Crystal  Case  Functional  d(Ni–C) at the transition state for the bond being cleaved [angstrom]  ν‡ (magnitude of the imaginary frequency, fixed slab) [cm⁻¹]  net charge on the adsorbate at the saddle point (Bader partitioning) [e]  ZPE correction to Ea,fwd [eV]
the reaction Ni(CH2CHCH2)(Cp)* → Ni(Cp)* + CH2CHCH2* on Ni/Si-terminated NiSi(111) precovered with 2.6 Si per nm²  1.16 nm² cell  rev-vdW-DF2  2.57  94  -0.63  -0.03